Relaxed structures from a DFT study of these cases:
- N on O's site with added H near the interface of amorphous HfO2 on amorphous InGa3Zn2O8
- N on O's site near the interface of amorphous HfO2 on amorphous InGa3Zn2O8

They can include metastable forms and reference structures, such as a clean host or a free molecule. Learned potentials proposed many of the starting structures, and made any amorphous part.

A periodic cell (Ga30HHf40In10NO159Zn20, charge +1, net moment 1 μB), relaxed in r2SCAN:
261
Lattice="11 0 0 0 11 0 0 0 25.96" pbc="T T T"
O 6.286 8.389 -0.001
Ga 0.866 4.843 0.185
O 0.627 1.326 0.377
Ga 1.809 9.355 0.546
O 4.516 5.733 0.726
O 4.281 10.981 0.659
O 0.509 8.071 0.831
O 10.271 5.832 0.947
O 3.444 8.449 0.904
Zn 4.768 1.881 0.976
In 9.739 2.425 1.084
O 7.696 9.956 1.316
Zn 7.281 0.843 1.708
O 1.827 5.502 1.674
O 7.177 5.85 1.7
Zn 7.076 7.96 1.772
In 9.787 9.8 1.819
O 1.046 10.363 1.942
Ga 1.405 1.283 2.125
O 6.219 2.609 2.131
Zn 5.704 4.564 2.061
Ga 4.496 9.762 2.087
O 3.159 2.016 2.176
Ga 0.507 6.771 2.267
O 9.023 7.773 2.329
O 0.592 3.021 2.382
In 3.467 6.753 2.445
O 9.339 0.849 2.467
O 8.908 3.716 2.547
Ga 8.897 5.604 2.51
Zn 2.62 3.83 2.689
O 5.227 8.064 2.849
O 5.771 0.045 2.981
O 1.715 7.845 3.156
O 4.234 4.883 3.366
O 3.349 10.15 3.486
Zn 7.552 2.864 3.601
O 10.589 5.794 3.56
Zn 4.058 1 3.692
Ga 1.51 9.65 3.729
Ga 0.153 4.06 3.877
O 10.304 9.623 3.987
O 1.172 0.744 4.071
O 8.174 6.034 4.275
In 10.083 0.78 4.494
In 9.054 7.934 4.482
Ga 6.744 10.628 4.462
O 1.888 4.247 4.569
Ga 5.441 7.86 4.698
O 7.093 8.863 4.699
O 8.023 0.94 4.942
O 3.468 6.878 4.871
O 10.224 2.954 5.025
O 6.616 3.527 5.096
Ga 3.46 5.028 5.147
O 3.692 1.953 5.264
Ga 7.213 5.169 5.526
O 1.614 9.301 5.596
O 5.89 6.41 5.702
O 5.871 0.213 5.98
In 1.907 1.241 6.007
Ga 2.75 8.002 6.113
Zn 5.068 2.887 6.152
O 4.566 8.668 6.338
O 9.711 7.885 6.465
O 10.809 0.307 6.56
Zn -0.001 9.3 6.664
Ga 7.448 1.086 6.757
Ga 10.429 3.373 6.792
O 4.073 4.512 6.831
Ga 4.728 10.358 7.1
O 1.05 2.649 7.302
O 10.528 5.121 7.308
O 7.938 5.168 7.252
O 3.025 0.002 7.39
Zn 5.644 7.205 7.389
O 6.304 2.302 7.567
O 9.079 2.287 7.569
Ga 9.126 6.577 7.612
O 2.028 7.406 7.705
O 8.295 10.726 7.796
Ga 9.918 0.6 8.198
Zn 0.972 5.824 8.222
O 7.38 7.592 8.27
In 7.681 3.598 8.649
O 5.748 10.349 8.622
O 0.375 9.785 8.662
Ga 4.195 4.645 8.753
Ga 7.426 9.385 8.825
O 4.53 6.649 8.866
Ga 2.178 10.318 8.881
Zn 1.752 2.637 9.01
O 3.75 2.857 9.141
Zn 5.424 1.559 9.157
O 10.165 6.882 9.23
Ga 2.839 7.372 9.444
O 5.995 4.609 9.569
O 2.376 5.439 9.586
O 3.431 9.162 9.596
O 1.925 0.759 9.948
O 9.888 0.947 10.036
Ga 10.735 8.664 10.028
O 7.147 2.063 10.081
O 8.932 9.214 10.139
In 6.267 6.645 10.168
O 8.91 4.119 10.402
O 6.432 8.825 10.488
O 1.334 7.794 10.609
Ga 4.859 9.904 10.632
Ga 9.637 5.816 10.662
O 4.819 0.722 10.752
O 1.158 3.116 10.771
Ga 8.304 0.994 11.011
Zn 0.486 0.434 11.138
In 3.276 1.984 11.205
Ga 1.872 4.789 11.401
N 8.053 6.519 11.4
Zn 7.177 3.476 11.511
O 3.557 4.006 11.705
O 0.032 5.301 11.698
Ga 7.912 8.982 11.677
O 4.995 6.708 11.844
O 0.091 9.591 11.857
In 10.287 3.147 12.057
O 7.67 10.74 12.217
H 7.798 6.016 12.251
O 4.62 9.444 12.389
O 8.332 2.145 12.502
Ga 4.717 5.08 12.536
Ga 1.168 8.036 12.498
O 10.96 1.28 12.806
O 2.137 6.313 12.839
O 2.785 0.91 12.914
O 6.301 4.252 12.954
Zn 5.677 8.04 13.156
O 7.667 8.027 13.198
O 1.277 3.688 13.355
O 10.627 7.398 13.409
Zn 10.405 10.418 13.474
Zn 3.5 10.227 13.631
O 9.701 4.239 13.808
Hf 0.298 5.506 13.889
O 2.148 8.634 14.039
Hf 7.408 0.865 14.108
Hf 1.548 1.895 14.123
O 4.324 5.253 14.387
Zn 9.048 7.491 14.581
O 5.719 2.071 14.68
Hf 3.205 6.94 14.72
O 8.932 10.701 14.703
O 4.967 7.956 14.941
Hf 5.795 4.061 15.045
O 0.571 10.848 15.048
O 8.448 2.161 15.346
O 6.144 10.646 15.258
O 1.696 5.681 15.387
O 3 2.421 15.499
O 3.338 10.581 15.528
O 7.375 5.108 15.597
O 10.112 5.965 15.627
O 0.339 2.252 15.742
Hf 9.177 4.098 15.83
Hf 9.934 0.868 16.109
Hf 4.599 1.027 16.109
O 7.992 8.005 16.07
Hf 1.592 9.488 16.158
Hf 6.171 8.896 16.436
O 2.735 7.709 16.595
O 0.017 8.136 16.681
O 5.428 3.95 17.011
O 10.976 4.15 17.078
Hf 0.713 6.236 17.103
Hf 1.823 3.016 17.152
O 5.505 7.194 17.527
O 10.133 10.403 17.49
O 5.946 1.213 17.602
O 8.448 4.273 17.718
Hf 9.151 8.519 17.733
Hf 6.859 5.626 17.811
O 9.515 1.848 17.881
O 3.5 1.902 17.888
O 4.95 9.716 17.936
O 7.498 9.706 17.907
O 2.148 10.136 17.887
O 2.205 4.841 18.02
Hf 3.703 8.083 18.446
O 1.041 1.804 18.549
O 8.256 6.865 18.636
Hf 5.28 2.851 18.802
Hf 10.062 3.66 18.914
O 10.761 5.782 18.91
O 1.665 7.52 18.967
Hf 6.41 10.952 19.226
Hf 10.072 0.43 19.255
Hf 2.675 0.525 19.322
O 6.076 4.774 19.417
O 10.149 8.459 19.529
O 3.852 6.47 19.679
O 6.92 2.1 19.787
Hf 1.789 5.63 19.931
O 4.63 0.943 19.985
O 3.25 9.428 20.085
O 8.365 10.818 20.119
O 0.778 10.804 20.175
O 0.731 3.913 20.325
O 8.85 4.545 20.259
O 4.19 3.45 20.43
Hf 9.473 6.517 20.443
O 9.858 2.097 20.46
Hf 0.98 8.786 20.511
O 6.14 9.758 20.931
O 2.361 1.624 21.128
Hf 4.748 5.327 21.189
Hf 7.62 3.256 21.283
O 0.418 6.805 21.261
O 8.052 7.693 21.297
Hf 0.555 2.301 21.54
O 2.665 5.598 21.749
Hf 8.106 9.635 21.806
Hf 4.369 9.05 21.865
O 10.273 9.476 21.926
Hf 4.211 2.018 22.003
O 6.648 4.903 21.977
O 5.3 7.186 22.015
O 2.285 8.445 22.148
O 6.231 2.142 22.494
O 9.153 5.732 22.464
O 4.221 10.968 22.514
O 8.71 2.818 22.931
O 4.247 3.976 22.899
Hf 7.245 6.681 22.939
O 0.48 3.485 23.13
Hf 1.632 6.768 23.081
O 0.43 0.937 23.226
O 7.207 8.707 23.484
O 8.67 10.768 23.485
Hf 10.662 10.154 23.739
Hf 9.655 4.388 23.871
O 3.17 1.719 24.016
O 0.326 8.204 23.964
O 4.279 8.925 24.009
Hf 7.107 2.198 24.399
O 3.101 6.359 24.405
O 0.314 5.792 24.514
O 5.795 5.962 24.457
Hf 3.923 10.863 24.553
O 6.068 0.31 24.682
Hf 1.269 2.177 24.666
O 8.476 6.572 24.728
Hf 4.141 4.478 24.788
O 1.919 10.294 24.948
O 8.027 3.929 25.05
Hf 7.496 9.958 25.146
Hf 4.635 7.455 25.347
O 5.424 2.999 25.398
Hf 10.187 7.356 25.393
O 10.671 3.494 25.522
O 2.331 3.818 25.476
O 9.598 9.414 25.5
Zn 7.198 5.481 25.8
O 8.207 1.276 25.881

A periodic cell (Ga30HHf40In10NO159Zn20), relaxed in r2SCAN:
261
Lattice="11 0 0 0 11 0 0 0 25.96" pbc="T T T"
O 6.3 8.376 0.006
Ga 0.882 4.833 0.189
O 0.634 1.312 0.365
Ga 1.821 9.339 0.547
O 4.522 5.73 0.734
O 4.282 10.975 0.654
O 0.551 8.03 0.815
O 10.284 5.819 0.944
O 3.459 8.445 0.907
Zn 4.771 1.875 0.982
In 9.735 2.429 1.084
O 7.702 9.945 1.328
Zn 7.287 0.842 1.715
O 1.84 5.492 1.681
O 7.184 5.853 1.709
Zn 7.085 7.957 1.786
In 9.792 9.801 1.825
O 1.044 10.35 1.93
Ga 1.404 1.281 2.117
O 6.223 2.608 2.136
Zn 5.713 4.561 2.075
Ga 4.504 9.762 2.087
O 3.159 2.012 2.171
Ga 0.514 6.759 2.269
O 9.04 7.764 2.332
O 0.589 3.019 2.373
O 9.343 0.851 2.463
O 8.899 3.713 2.549
Ga 8.898 5.599 2.529
In 3.473 6.752 2.459
Zn 2.634 3.824 2.693
O 5.233 8.067 2.855
O 5.771 0.048 2.973
O 1.714 7.845 3.155
O 4.243 4.883 3.371
O 3.348 10.155 3.476
Zn 7.554 2.86 3.623
O 10.592 5.785 3.558
Zn 4.055 1.001 3.701
Ga 1.508 9.655 3.724
Ga 0.161 4.054 3.878
O 10.303 9.633 3.978
O 1.175 0.751 4.053
O 8.174 6.035 4.291
In 10.085 0.789 4.495
In 9.056 7.94 4.484
Ga 6.747 10.647 4.46
O 1.895 4.247 4.558
Ga 5.451 7.876 4.707
O 7.101 8.882 4.684
O 8.02 0.971 4.927
O 3.469 6.88 4.866
O 10.227 2.958 5.023
O 6.602 3.548 5.097
Ga 3.463 5.03 5.153
O 3.684 1.977 5.256
Ga 7.208 5.18 5.556
O 1.611 9.313 5.581
O 5.896 6.436 5.72
O 5.861 0.25 5.955
In 1.896 1.266 6.003
Ga 2.747 8.014 6.101
Zn 5.066 2.89 6.174
O 4.56 8.691 6.319
O 10.813 0.334 6.541
O 9.721 7.902 6.45
Zn 0.003 9.32 6.663
Ga 7.461 1.108 6.759
Ga 10.416 3.396 6.795
O 4.078 4.526 6.828
Ga 4.719 10.386 7.079
O 1.044 2.674 7.295
O 10.511 5.149 7.267
O 7.92 5.178 7.284
O 3.012 0.023 7.374
Zn 5.631 7.235 7.41
O 6.315 2.314 7.574
O 9.082 2.305 7.578
Ga 9.094 6.614 7.607
O 2.01 7.437 7.683
O 8.312 10.754 7.777
Ga 9.938 0.608 8.214
Zn 0.906 5.885 8.241
O 7.384 7.646 8.23
O 0.354 9.843 8.642
O 5.764 10.403 8.572
In 7.678 3.593 8.704
Ga 4.194 4.664 8.76
Ga 7.418 9.426 8.845
O 4.523 6.664 8.883
Ga 2.168 10.354 8.88
Zn 1.726 2.672 9.011
O 3.74 2.868 9.109
Zn 5.484 1.491 9.155
O 10.163 6.907 9.193
Ga 2.816 7.402 9.421
O 3.432 9.185 9.542
O 5.979 4.613 9.56
O 2.337 5.48 9.565
O 1.932 0.789 9.958
Ga 10.679 8.716 10.006
O 9.93 1.002 10.052
O 7.167 2.028 10.107
O 8.904 9.346 10.118
In 6.317 6.638 10.161
O 8.862 4.116 10.464
O 6.381 8.85 10.472
Ga 9.558 5.845 10.648
O 1.304 7.867 10.572
O 4.819 0.698 10.748
Ga 4.822 9.882 10.665
O 1.131 3.159 10.762
Ga 8.315 0.895 10.991
In 3.333 2.051 11.135
Zn 0.52 0.488 11.193
N 8.133 6.828 11.299
Ga 1.833 4.858 11.383
Zn 7.231 3.42 11.622
O 3.519 4.077 11.654
O 10.983 5.344 11.662
Ga 7.905 8.808 11.699
O 0.057 9.636 11.834
O 5.134 6.654 11.893
In 10.309 3.113 12.041
H 7.881 6.424 12.201
O 7.654 10.675 12.199
O 4.428 9.359 12.372
O 8.404 2.048 12.503
Ga 4.769 5.028 12.527
Ga 1.115 8.084 12.473
O 2.067 6.374 12.783
O 2.902 1.057 12.893
O 0.09 1.3 12.92
O 6.103 3.894 13.04
Zn 5.633 8.083 13.187
O 1.24 3.78 13.343
O 10.568 7.463 13.41
O 7.534 8.281 13.434
Zn 10.331 10.44 13.447
Zn 3.386 10.278 13.589
O 9.604 4.256 13.723
Hf 0.178 5.55 13.835
O 2.093 8.656 14.038
Hf 7.412 0.831 14.066
Hf 1.762 2.077 14.133
O 4.22 5.262 14.316
Zn 8.981 7.636 14.556
Hf 3.119 6.927 14.658
O 8.845 10.678 14.729
O 5.725 1.879 14.869
O 4.876 7.91 14.961
O 0.293 10.521 15.12
Hf 5.354 3.832 15.159
O 6.136 10.485 15.223
O 8.541 2.139 15.3
O 1.595 5.708 15.306
O 3.053 10.811 15.425
O 3.177 2.832 15.471
O 7.061 4.93 15.59
O 10 5.933 15.587
Hf 8.912 4.152 15.696
O 0.667 1.924 15.822
Hf 9.958 0.822 16.09
O 7.99 7.843 16.183
Hf 1.533 9.419 16.153
Hf 4.72 0.626 16.253
Hf 6.17 8.75 16.364
O 2.663 7.651 16.579
O 10.941 8.073 16.769
O 10.954 4.031 16.952
Hf 0.606 6.148 17.025
Hf 1.886 2.973 17.173
O 5.299 3.966 17.156
O 4.75 9.789 17.495
O 9.967 10.38 17.542
O 5.462 7.199 17.594
O 6.048 1.174 17.691
O 8.423 4.29 17.668
Hf 6.786 5.576 17.82
Hf 9.081 8.477 17.811
O 3.515 1.774 17.859
O 9.56 1.834 17.869
O 2.102 10.073 17.906
O 2.146 4.835 17.982
O 7.352 9.597 18.002
Hf 3.647 8.09 18.395
O 1.066 1.768 18.632
O 8.188 6.806 18.713
Hf 5.282 2.789 18.844
Hf 10.063 3.64 18.83
O 10.737 5.747 18.867
O 1.668 7.54 19.028
Hf 10.158 0.455 19.247
Hf 6.546 -0.001 19.328
Hf 2.698 0.466 19.329
O 6.096 4.722 19.471
O 3.833 6.421 19.636
O 10.107 8.389 19.587
O 6.972 2.087 19.843
Hf 1.789 5.635 19.897
O 4.677 0.923 20
O 3.436 9.425 20.024
O 8.853 4.492 20.213
O 0.817 10.739 20.195
O 8.454 10.808 20.155
O 0.737 3.915 20.296
O 4.17 3.419 20.435
Hf 9.446 6.451 20.434
O 9.878 2.093 20.466
Hf 0.91 8.737 20.54
O 6.211 9.769 20.983
O 2.381 1.581 21.138
Hf 4.74 5.311 21.163
Hf 7.651 3.271 21.312
O 0.397 6.749 21.28
O 8.085 7.666 21.344
Hf 0.585 2.325 21.511
O 2.668 5.576 21.729
Hf 4.411 9.035 21.847
Hf 8.162 9.607 21.844
Hf 4.218 1.999 22.016
O 6.632 4.887 22.001
O 5.316 7.169 21.997
O 10.308 9.447 21.966
O 2.315 8.416 22.093
O 9.121 5.644 22.442
O 6.234 2.131 22.512
O 4.235 10.947 22.517
O 4.241 3.962 22.902
Hf 7.25 6.651 22.945
O 8.708 2.796 22.971
O 0.482 3.479 23.126
Hf 1.655 6.746 23.063
O 0.447 0.931 23.221
O 7.239 8.686 23.512
O 8.709 10.747 23.514
Hf 10.71 10.149 23.771
Hf 9.656 4.376 23.895
O 3.18 1.698 24.022
O 0.365 8.189 23.971
O 4.288 8.902 24.008
Hf 7.109 2.183 24.41
O 3.121 6.345 24.396
O 0.333 5.775 24.506
O 5.811 5.95 24.471
Hf 3.933 10.84 24.549
O 6.077 0.288 24.683
Hf 1.276 2.171 24.655
O 8.516 6.517 24.712
Hf 4.152 4.469 24.785
O 1.918 10.272 24.941
O 8.042 3.898 25.097
Hf 7.515 9.95 25.159
O 5.428 2.987 25.401
Hf 10.215 7.339 25.39
Hf 4.648 7.443 25.357
O 10.689 3.482 25.529
O 2.344 3.809 25.474
O 9.626 9.394 25.523
Zn 7.216 5.469 25.812
O 8.211 1.247 25.887

A periodic cell (Ga30HHf40In10NO159Zn20), relaxed in r2SCAN:
261
Lattice="11 0 0 0 11 0 0 0 25.96" pbc="T T T"
O 6.31 8.374 0.007
Ga 0.879 4.834 0.196
O 0.627 1.309 0.361
Ga 1.824 9.336 0.551
O 4.525 5.731 0.73
O 4.289 10.976 0.653
O 0.569 8.014 0.801
O 10.284 5.82 0.945
O 3.466 8.448 0.908
Zn 4.772 1.877 0.988
In 9.725 2.437 1.085
O 7.7 9.95 1.331
Zn 7.285 0.847 1.722
O 1.842 5.496 1.681
O 7.184 5.859 1.72
Zn 7.088 7.964 1.793
In 9.786 9.812 1.834
O 1.032 10.348 1.927
Ga 1.395 1.285 2.115
O 6.229 2.609 2.136
Zn 5.723 4.561 2.1
Ga 4.509 9.767 2.091
O 3.152 2.013 2.162
Ga 0.513 6.762 2.269
O 9.046 7.77 2.34
O 0.584 3.026 2.363
O 9.337 0.862 2.468
In 3.472 6.76 2.459
O 8.9 3.721 2.557
Ga 8.893 5.608 2.551
Zn 2.631 3.825 2.687
O 5.24 8.072 2.853
O 5.77 0.053 2.978
O 1.708 7.854 3.154
O 4.236 4.888 3.362
O 3.341 10.162 3.467
Zn 7.563 2.859 3.638
O 10.592 5.79 3.558
Zn 4.049 1.004 3.7
Ga 1.5 9.666 3.724
Ga 0.154 4.057 3.872
O 1.166 0.76 4.046
O 10.294 9.65 3.985
O 8.18 6.045 4.317
In 10.079 0.799 4.509
O 1.888 4.256 4.546
In 9.058 7.952 4.498
Ga 6.753 10.67 4.47
Ga 5.465 7.882 4.705
O 7.108 8.903 4.682
O 3.479 6.889 4.85
O 8.014 1.011 4.928
O 10.229 2.965 5.026
O 6.578 3.593 5.064
Ga 3.453 5.04 5.139
O 3.669 2.005 5.234
Ga 7.219 5.188 5.597
O 1.601 9.325 5.576
O 5.914 6.46 5.74
O 5.857 0.284 5.948
In 1.884 1.305 5.995
Zn 5.059 2.91 6.148
Ga 2.75 8.031 6.075
O 4.557 8.715 6.29
O 9.729 7.919 6.46
O 10.821 0.364 6.56
Zn 10.999 9.35 6.675
Ga 7.456 1.157 6.776
Ga 10.405 3.421 6.798
O 4.057 4.543 6.812
Ga 4.716 10.407 7.056
O 10.53 5.18 7.234
O 1.044 2.713 7.297
O 7.941 5.16 7.323
O 3.013 0.055 7.354
Zn 5.641 7.292 7.412
O 6.291 2.366 7.544
O 9.082 2.342 7.593
Ga 9.102 6.616 7.605
O 2.026 7.45 7.662
O 8.327 10.769 7.736
Ga 9.917 0.664 8.23
Zn 0.939 5.897 8.191
O 7.402 7.667 8.228
O 5.758 10.381 8.547
O 0.381 9.838 8.645
Ga 4.219 4.691 8.722
In 7.654 3.582 8.819
Ga 7.437 9.459 8.825
O 4.534 6.715 8.876
Ga 2.179 10.382 8.859
Zn 1.767 2.671 8.995
Zn 5.498 1.478 9.13
O 3.757 2.9 9.117
O 10.187 6.903 9.188
Ga 2.833 7.435 9.395
O 5.966 4.665 9.515
O 2.37 5.501 9.532
O 3.432 9.214 9.534
O 7.252 1.841 9.891
O 1.953 0.805 9.956
Ga 10.691 8.706 9.987
O 9.983 1.034 10.078
In 6.345 6.657 10.14
O 8.924 9.368 10.091
O 6.401 8.871 10.468
O 8.886 4.122 10.569
O 1.324 7.856 10.57
Ga 4.835 9.894 10.645
O 4.829 0.705 10.734
Ga 9.604 5.857 10.652
O 1.22 3.189 10.765
Ga 8.317 0.96 10.999
In 3.365 2.075 11.133
Zn 0.55 0.41 11.171
Ga 1.893 4.925 11.321
N 8.174 6.853 11.277
O 0.039 5.336 11.647
O 3.52 4.083 11.73
Ga 7.927 8.846 11.674
O 0.04 9.599 11.831
O 5.197 6.629 11.898
In 10.451 3.048 11.999
H 7.921 6.51 12.203
O 7.695 10.701 12.21
Zn 7.797 3.889 12.316
O 4.432 9.346 12.349
O 8.463 2.048 12.527
Ga 4.829 5.009 12.537
Ga 1.122 8.078 12.468
O 2.065 6.357 12.782
O 2.952 1.074 12.892
O 0.14 1.226 12.909
O 6.136 3.899 13.153
Zn 5.648 8.086 13.169
O 10.579 7.453 13.412
O 7.551 8.288 13.405
Zn 10.299 10.427 13.437
O 1.079 3.684 13.456
O 9.388 4.382 13.571
Zn 3.404 10.278 13.567
Hf 0.153 5.527 13.806
O 2.104 8.658 14.026
Hf 7.406 0.831 14.057
Hf 1.779 1.989 14.18
O 4.214 5.262 14.315
Zn 8.995 7.662 14.537
Hf 3.115 6.918 14.647
O 8.821 10.681 14.746
O 5.72 1.865 14.904
O 4.881 7.899 14.943
O 0.258 10.483 15.117
Hf 5.283 3.807 15.2
O 6.129 10.461 15.203
O 8.567 2.159 15.278
O 1.576 5.713 15.277
O 3.007 10.875 15.384
O 3.162 2.87 15.474
O 7.02 4.926 15.634
O 10.003 5.879 15.562
Hf 8.863 4.16 15.706
O 0.692 1.85 15.878
Hf 9.948 0.808 16.101
Hf 1.526 9.41 16.144
O 8.01 7.844 16.163
Hf 4.723 0.573 16.264
Hf 6.174 8.72 16.342
O 2.657 7.641 16.571
O 10.934 8.05 16.761
O 10.958 4.003 16.95
Hf 0.604 6.124 17.009
Hf 1.883 2.963 17.192
O 5.273 3.96 17.194
O 4.724 9.754 17.435
O 5.463 7.181 17.586
O 9.96 10.367 17.551
O 6.038 1.148 17.703
O 8.422 4.279 17.663
Hf 6.767 5.556 17.838
Hf 9.073 8.467 17.813
O 3.508 1.754 17.859
O 9.551 1.82 17.877
O 2.099 10.08 17.887
O 2.141 4.838 17.974
O 7.334 9.578 18.004
Hf 3.644 8.071 18.39
O 1.058 1.77 18.662
O 8.18 6.794 18.707
Hf 10.07 3.625 18.833
Hf 5.275 2.766 18.863
O 10.733 5.738 18.858
O 1.671 7.541 19.034
Hf 10.166 0.447 19.255
Hf 2.698 0.454 19.335
Hf 6.561 10.993 19.346
O 6.104 4.694 19.497
O 3.835 6.402 19.629
O 10.1 8.374 19.588
O 6.977 2.072 19.848
Hf 1.788 5.633 19.895
O 4.677 0.913 20.006
O 3.468 9.418 20.004
O 8.851 4.479 20.204
O 0.826 10.717 20.189
O 8.465 10.795 20.159
O 0.736 3.915 20.294
O 4.159 3.409 20.443
Hf 9.442 6.437 20.431
O 9.881 2.083 20.475
Hf 0.895 8.722 20.55
O 6.221 9.769 20.997
O 2.379 1.57 21.143
Hf 4.736 5.301 21.174
Hf 7.645 3.271 21.316
O 0.392 6.736 21.28
O 8.086 7.658 21.343
Hf 0.588 2.326 21.515
O 2.666 5.573 21.727
Hf 4.413 9.03 21.846
Hf 8.171 9.597 21.854
Hf 4.212 1.994 22.029
O 6.627 4.881 22.015
O 5.316 7.165 21.994
O 10.313 9.442 21.97
O 2.319 8.409 22.083
O 9.117 5.631 22.431
O 6.229 2.128 22.512
O 4.229 10.941 22.518
O 4.237 3.962 22.909
Hf 7.253 6.645 22.947
O 8.698 2.8 22.977
O 0.477 3.48 23.128
Hf 1.657 6.741 23.068
O 0.448 0.93 23.222
O 7.255 8.676 23.52
O 8.717 10.742 23.518
Hf 10.717 10.148 23.779
Hf 9.648 4.381 23.905
O 3.178 1.694 24.023
O 0.366 8.186 23.967
O 4.293 8.899 24.006
Hf 7.105 2.18 24.413
O 3.126 6.347 24.394
O 0.334 5.773 24.505
O 5.818 5.95 24.474
Hf 3.933 10.835 24.552
O 6.078 0.283 24.675
Hf 1.272 2.174 24.658
O 8.528 6.487 24.706
Hf 4.152 4.471 24.797
O 1.918 10.267 24.942
O 8.042 3.888 25.116
Hf 7.519 9.955 25.165
O 5.425 2.983 25.401
Hf 10.218 7.337 25.392
Hf 4.656 7.443 25.361
O 10.688 3.482 25.529
O 2.342 3.81 25.477
O 9.631 9.39 25.529
Zn 7.217 5.464 25.824
O 8.208 1.238 25.884
